Computed values

When the reaction Hf-O + NH3 → Hf-NH2 + H-O of one molecule with one Hf-O bond in amorphous HfSiO4 (at one 1.93 Å bond picked for a low transition state, with the attacked Hf bonded to 6 O, and the leaving O to 2 Hf at an angle of 144° to the bond) is calculated with PBE0-D3(BJ) on r²SCAN+rVV10 geometries (remark: the same calculation in r2SCAN+rVV10 missed its lab check on reaction energies; a learned potential made the glass; other bonds change too; the search is unsure in glasses with a metal; the attacked bond doesn't fully break), the reaction energy (from the free gas and the empty glass, negative if favourable) is -0.92 eV.
When the reaction O-H* + Ru(EtCp)2 → O-Ru(EtCp)* + EtCpH (Ru(EtCp)2 = bis(ethylcyclopentadienyl)ruthenium) at a full inhibitor layer of butylphosphonic acid (bound by BuPO3H2 + OH* → PC4H10O3* + H2O; 4.7 per nm²), less one molecule per cell, on amorphous Ta$_{2}$O$_{5}$ film surface with an areal OH density of 4.7/nm² (1.27 nm² of surface per supercell) is calculated with HSE06-D3(BJ)//r²SCAN+rVV10 (remark: not checked against measurements; one patch of a glass that a learned potential made; the reference layer relaxed to a lower form; the separated products may be too high; the slab has a lower form), the reaction energy (from the separated reactants to the separated products) is 1.79 eV.
We ran optB88-vdW//rev-vdW-DF2 on the dissociation of MoN(CO)* into MoN* and CO* on Mo/N-terminated β-Mo$_{2}$N(001) (remark: this method puts whole depositions too far uphill) and found that its reaction energy (each species adsorbed separately) is 0.06 eV.
We ran r²SCAN+rVV10//rev-vdW-DF2 on the surface reaction TaBr$_{2}$* + H* → TaBr* + HBr* on the Al-terminated Al$_{3}$Ta(110) surface (remark: this method puts whole depositions too far uphill) and found that its reaction energy (each species adsorbed separately) is 1.81 eV.
When the reaction O-H* + SiH2Cl2 → O-SiH2Cl* + HCl on amorphous Al$_{2}$O$_{3}$ film surface with an areal OH density of 7.2/nm² (1.11 nm² of surface per supercell) is calculated with HSE06-D3(BJ)//r²SCAN+rVV10 (remark: not checked against measurements; one patch of a glass that a learned potential made; other bonds change too; the slab has a lower form), the reaction energy (from the separated reactants to the adsorbed products) is -1.31 eV, the reaction energy (from the separated reactants to the separated products) is -0.82 eV and the desorption energy of the gaseous product is 0.48 eV.
We ran r²SCAN+rVV10 on the reaction [C4H12NSi]* + Ru(PhEt)(Et-chd) → [C4H12NSi]Ru(PhEt)* + Et-chd (Ru(PhEt)(Et-chd) = (1-ethyl-1,4-cyclohexadiene)(ethylbenzene)ruthenium) at a full inhibitor layer of bis(dimethylamino)dimethylsilane (bound by SiMe2(NMe2)2 + H* → SiC4H12N* + C2H7N; 2.1 per nm²), less one molecule per cell, on amorphous SiO$_{2}$ film surface with an areal OH density of 4.1/nm² (1.45 nm² of surface per supercell) (remark: not checked against measurements; one patch of a glass that a learned potential made; the reference layer relaxed to a lower form; the slab has a lower form) and found that its reaction energy (from the separated reactants to the separated products) is 1.49 eV.
When the reaction MoO2Cl2 → MoO2Cl* + Cl* at a full inhibitor layer of pyridine (bound by pyridine → C5H4N* + ½ H2; 4.5 per nm²) on bare TiN(100) (1.78 nm² cell) is calculated with optB88-vdW//r²SCAN+rVV10 (remark: not checked against measurements), the reaction energy (from the separated reactants to the adsorbed products) is -1.53 eV.
When the reaction Zn-O + H2O → Zn-OH + H-O of one molecule with one Zn-O bond in a-InGaZnO$_{4}$ (attack on Zn with 4 O ligands, at one bond of length 1.97 Å selected for a low TS, leaving O attached to 2 Zn and 2 In at 84°, 113° and 166° relative to the bond) is calculated with PBE0-D3(BJ) on r²SCAN+rVV10 geometries (remark: the same calculation in r2SCAN+rVV10 missed its lab check on reaction energies; a learned potential made the glass; other bonds change too; the search is unsure in glasses with a metal; the attacked bond doesn't fully break), the reaction energy (from the free gas and the empty glass, negative if favourable) is -0.33 eV.
When the surface reaction W(C$_{2}$H$_{5}$)F$_{2}$_ads → WF$_{2}$_ads + C$_{2}$H$_{5}$_ads over W(110) is calculated with r²SCAN+rVV10//rev-vdW-DF2 (remark: this method puts whole depositions too far uphill), the reaction energy (each species adsorbed separately) is -0.47 eV.
When AlCl3I(ads) → AlCl2I(ads) + Cl(ads) on Al-terminated γ-TiAl(110) is calculated with r²SCAN+rVV10//rev-vdW-DF2 (remark: this method puts whole depositions too far uphill; the slab's lower magnetic state isn't used), the reaction energy (each species adsorbed separately) is -0.54 eV.
When the etch step *Zr + *OH + HF(g) → *Zr-F + H2O(g) (HF turning OH into H2O) on ZrO$_{2}$(001) in the monoclinic phase, hydroxylated with 7.5 bridge-site OH per nm² (periodic surface cell, 1.07 nm² in area) is calculated with RPBE//r²SCAN+rVV10 (remark: not checked against measurements; other bonds change too), the reaction energy (from the separated reactants to the separated products, at the best site found) is -0.59 eV.
When the loss of one H atom from adsorbed CCCH$_{2}$O to the Cu(111) surface, leaving CCCHO* and H* is calculated with RPBE//rev-vdW-DF2 (remark: not checked against measurements), the reaction energy (each species adsorbed separately) is 0.12 eV.